Crystal; Space group; System; Theory; Remark; Result
baddeleyite-type HfO2; -; N_O center, 3-fold Hf-coordinated O site, mean distance 2.08 Å, total magnetic moment 1 μB for q = +4 and 0 μB for q = +3, metastable configuration for q = +3; HSE06; "it has rearranged away from the named sites; one charge is never the lowest (negative U); such values missed their lab check"; emission FWHM at 0 K for electron capture in charge state +4 0.51 eV
wurtzite GaN; -; Re_Ga center, total magnetic moment 1 μB for q = +1 and 0 μB for q = 0; DD-r²SCAN; such values missed their lab check; full width at half maximum of the emission band at 0 K for hole capture at charge 0 0.38 eV
diamond cubic Si; Fd-3m, #227; Sc_Si center, total spin moment of 0 μB in the +1 charge state and 1 μB in the 0 charge state, with a metastable structure in the +1 charge state; r2SCAN; "one charge would lose its carrier to a band; such values missed their lab check"; emission FWHM at 0 K for electron capture in charge state +1 0.07 eV
4H-SiC; -; C_i center, total magnetic moment 1 μB for q = -1 and 0 μB for q = -2; r2SCAN; such values missed their lab check; full width at half maximum of the emission band at 0 K for hole capture at charge -2 0.40 eV
β-Si3N4; -; Os_Si center, total magnetic moment 0 μB for q = -2 and 1 μB for q = -3; DD-r²SCAN; "one charge is never the lowest (negative U); the spin is unsure; such values missed their lab check"; "emission FWHM at 0 K for electron capture in charge state -2 0.50 eV; full width at half maximum of the emission band at 0 K for hole capture at charge -3 0.59 eV"
low quartz (SiO2); -; Ir_i center, total spin moment of 0 μB in the +3 charge state and 1 μB in the +2 charge state, with a metastable structure in the +2 charge state; HSE06; "a lower electronic state was found; an unsure charge correction; such values missed their lab check"; emission FWHM at 0 K for electron capture in charge state +3 0.58 eV
beta-Ga2O3; -; N_O center, 3-fold Ga-coordinated O site, mean distance 1.87 Å, total magnetic moment 1 μB for q = 0 and 0 μB for q = -1, metastable configuration for q = -1; HSE06; "the host also self-traps holes; such values missed their lab check"; full width at half maximum of the emission band at 0 K for hole capture at charge -1 0.55 eV
monoclinic ZrO2; P21/c; Re on Zr's site, net spin 2 μB at charge +1 and 3 μB at charge 0; DD-r²SCAN; "a lower electronic state was found; such values missed their lab check"; emission FWHM at 0 K for electron capture in charge state +1 0.57 eV